Crystal & System & Theory & Remark & Result \\
\hline
hydroxylated monoclinic ZrO2 (-111) facet with 4.5 μ-OH groups per nm² & S atom (in C4H9S; bonded to C, and to Zr of the surface; accepting an H bond from O) of reacted BuSH (split into C4H9S (on Zr) and H (on O)), 0.75 nm⁻² coverage & r2SCAN+rVV10 & other products may be lower & bond length S-C 1.83 Å; bond length S-Zr (to the surface) 2.67 Å; hydrogen-bond length from H to its acceptor (accepted from O) 1.97 Å; height above the adsorbate-free surface's top heavy atom 1.4 Å \\
clean W(110) surface & S atom (in C4H9S; bonded to C, and to 3 W of the surface) of reacted BuSH (split into C4H9S (on W) and H (on W)), 0.88 nm⁻² coverage & r2SCAN+rVV10 & other products may be lower & bond length S-C 1.85 Å; shortest bond length S-W (to the surface) 2.40 Å; longest bond length S-W (to the surface) 2.45 Å; height above the adsorbate-free surface's top heavy atom 1.7 Å \\
bare Co(0001) & S atom (in C4H9S; bonded to C, and to 3 Co of the surface) of reacted BuSH (split into C4H9S (on Co) and H (on Co)), coverage 1.19 per nm² & r2SCAN+rVV10 & other products may be lower & bond length S-C 1.86 Å; shortest bond length S-Co (to the surface) 2.18 Å; longest bond length S-Co (to the surface) 2.30 Å; height above the adsorbate-free surface's top heavy atom 1.8 Å \\
clean NiAl(110) & S atom (bonded to C, and to Al and Ni of the surface) of intact adsorbed COS, 1.08 nm⁻² coverage & r2SCAN+rVV10 & at best metastable, as a reacted form is lower & bond length S-C 1.78 Å; bond length S-Al (to the surface) 2.35 Å; bond length S-Ni (to the surface) 2.36 Å; height above the adsorbate-free surface's top heavy atom 1.9 Å \\